| Formula | Space group | Case | experimental value | Functional | Remark | Result |
|---|---|---|---|---|---|---|
| AlGa3N4 | Pmm2 | - | Al0.25Ga0.75N (alloy): optical gap = 4.2 eV (film, nanostructure, 10 K, approximate absorption edge, waveguide layer in GaN quantum dot heterostructure, photoluminescence excitation) | HSE06 hybrid DFT | - | calculated energy band gap 3.5 eV |
| IrRhPt10 intermetallic | I4/mmm, tetragonal | at 4.5 GPa | - | SG4 | - | calculated energy band gap 0.0 eV |
| Be2Cu intermetallic | Fd-3m, cubic | - | - | r2SCAN meta-GGA | - | electron-phonon resistivity at 300 K 5 uOhm cm |
| InYO2S | P4mm, tetragonal | - | - | DSH | - | calculated min. direct gap 3.960 eV |
| copper nickel silicide CuNi2Si | I4/mcm, tetragonal | on the lattice of PtNi2Si | - | GGA-PBEsol | - | electron-phonon resistivity at 300 K 18 uOhm cm |
| PbSi3C3Sn | Pm, monoclinic | - | - | PET-OMAD-S (machine-learned potential) | doubtful: it relaxed to a cell whose proportions differ from the given one's by over 8% | ΔE_f 0.5 eV/atom |
| GeV2C2Sn | P3m1 | on the lattice of GeSi2C2Sn | - | PBEsol+DMFT | - | maximum PM-phase persistent d-shell moment 0.548 Bohr magnetons; largest instantaneous d-shell moment m_inst 1.935 Bohr magnetons; QP mass enhancement 1.471 |
| TiAuIn intermetallic | P6_3/mmc, hexagonal | - | - | r2SCAN meta-GGA | - | density of states N(E) averaged over approximately E_F ± 0.2 eV 0.862 states/eV per atom; (ρλ)_avg over directions 10.51 10⁻¹⁶ Ω m²; ρλ perpendicular to the c-axis 22.43 10⁻¹⁶ Ω m²; ρ_0 × λ (∥ c) 5.094 10⁻¹⁶ Ω m² |
| sodium strontium thallium chloride NaSr2TlCl6 | R3, rhombohedral | - | - | HSE06 hybrid DFT | - | calculated energy band gap 5.4 eV |
| rubidium lanthanum scandium sulfide Rb2LaScS4 | P-3m1, trigonal | - | - | HSE06+BSE | doubtful | E_b (lowest direct exciton) 0.778 eV; energy of the lowest optically active exciton 2.611 eV; n at 589 nm including e–h interaction 2.544 |
| Ga2GeSe | I-42d, tetragonal | at 4 GPa | - | HSE06 hybrid DFT | - | wavenumber of the lowest-lying optical phonon at the Brillouin zone centre (negative if imaginary) 63.67 1/cm |
| CSi5 | P3m1, trigonal | - | - | DFT-LDA | - | ΔE_f 0.3 eV/atom |
| Sn3Se2Te | P2_1/m, monoclinic | - | - | MACE-MPA-0 (machine-learned potential) | - | Hill-averaged shear modulus G_H 19.58 GPa; Young's modulus (Voigt–Reuss–Hill average) 50.70 GPa; ν_VRH 0.295; polycrystalline longitudinal sound velocity 3.329 km/s; shear sound speed (polycrystalline) 1.796 km/s; Debye temperature from elastic constants 193.7 K |
| MgCd2Nd intermetallic | Fm-3m, cubic | - | - | GGA-PBEsol | - | density 6.896 g/cc; average nearest-neighbor distance 3.133 Å; a 7.236 Å; average distance between Mg and its 8 nearest neighbours 3.133 Å; average distance between Cd and its 8 nearest neighbours 3.133 Å |
| ordered GaTe0.125Se0.875 | P3m1, trigonal | +1.5% uniaxial strain along [11-20] | - | r²SCAN+D3(BJ) | - | volume 25 Å^3/atom |
| Cd2Be2S3Te | R3m, rhombohedral | - | - | vdW-DF3-opt2 | - | harmonic mean of the directional hole effective masses 0.358 mₑ |
| copper sulfide Cu3S2 | R32, rhombohedral | on the lattice of Pd3S2 | - | TM | - | calculated energy band gap 0.0 eV |
| ordered KBr0.5I0.5 | R-3m, rhombohedral | - | - | optB88-vdW | - | volume 40 Å^3/atom |
| CoMn8 | I4/mmm | on the lattice of CoNi8 | - | vdW-DF2 | - | density of states N(E) averaged over approximately E_F ± 0.2 eV 1.731 states/eV per atom; spin polarization ratio near the Fermi energy 15.47 %; largest atomic spin magnetic moment 0.521 Bohr magnetons |
| SnGe5Se5Te | P3m1, trigonal | at 0.5 GPa | - | PET-OMAD-S (machine-learned potential) | - | volume 23 Å^3/atom |
| calcium gallium germanide CaGa3Ge | Cm, monoclinic | - | - | GGA-PBEsol | - | electron-phonon resistivity at 300 K 37 uOhm cm |
| lead cadmium sulfide Pb4CdS5 | R-3m, rhombohedral | - | - | HSE06 hybrid DFT | - | calculated min. direct gap 1.068 eV |
| HfGe5N8 | F-43m, cubic | - | - | PBEsol+SOC | doubtful: it includes the strain energy of another functional's geometry | ΔE_f -0.3 eV/atom |
| AlInLi2SeS3 | P1, triclinic | +0.8% biaxial strain in the (001) plane | - | PET-MAD-S 1.6 (machine-learned potential) | without LO-TO splitting | highest phonon wavenumber at q = 0 (without LO–TO splitting) 429 1/cm |